Simulation summary

Zn2ScSbO6 in R3, rhombohedral, (0001) surface plane by DFT-r2SCAN (remark: may be polar) → surface energy 1.56 J/m²
monoclinic Cu2SiS3 by r²SCAN's bands fitted to HSE06's (with spin-orbit coupling) → band gap of the bands used, in HSE06 with spin-orbit coupling 2.52 eV
zinc aluminum chromium oxide (Zn2Al3CrO8) in R-3m, rhombohedral by Boltzmann equation in r²SCAN+U → share of the lattice thermal conductivity that is tunnelling between modes at 300 K by the Boltzmann equation in r2SCAN+U 1.65 %, mean width of the phonons, as a share of their frequency, at 300 K by the Boltzmann equation in r2SCAN+U 0.75 %
Tl4As2S5 in Cm, monoclinic by DFT-r2SCAN → calculated Kane energy of the transition across the least direct gap 0.23 eV
Cu2InSe3 in Cc by r²SCANh → volume 22.9 Å³ per atom
G-phase Zr6Co16Ge7 by DFT-r2SCAN → largest atomic moment 1.37 μB, magnetisation 0.00 T, size of the spin polarisation at Fermi level 0.00 %, lead of parallel spins over the best other order -43 meV per magnetic atom
magnesium nickel boride (MgNi5B2) in Immm, orthorhombic, (1 0 3) surface plane, spin polarisation off by DFT-r2SCAN → work function 4.89 eV
Cd4SeS3 in R3m, rhombohedral by DFT-HSE06 → calculated least direct gap 1.68 eV
niobium vanadium oxide (NbVO5) in P4/nmm, tetragonal by DD-r²SCANH with spin-orbit coupling → excess of the least direct gap over the band gap by DD-r2SCANH 0.00 eV
zinc hafnium oxide (Zn2HfO4) in C2/m, monoclinic, (1 0 0) surface plane by DFT-r2SCAN → surface energy 0.60 J/m²
LaCoGeN in P4/nmm, tetragonal by DFT-r2SCAN → density 7.45 g/cm³, energy above competing phases -45 meV/atom, cohesive energy 5.19 eV/atom, states at Fermi level 0.42 per eV per atom
KLaTe2 in R-3m by DFT-r2SCAN → formation energy -1.77 eV per atom
hafnium zirconium nitride (HfZr2N4) in Cmcm, orthorhombic by DFT-r2SCAN → density 8.14 g/cm³, energy above competing phases 59 meV/atom, cohesive energy 7.04 eV/atom
SbAsTe3 in C2/m by G0W0 with spin-orbit coupling → calculated band gap 0.31 eV
HoPtAl in Pnma by DFT-r2SCAN → formation energy -1.27 eV per atom
Sc3BO6 in Cmc2_1, orthorhombic by G0W0 from r²SCAN, before the exciton → calculated band gap by G0W0, before the exciton 6.42 eV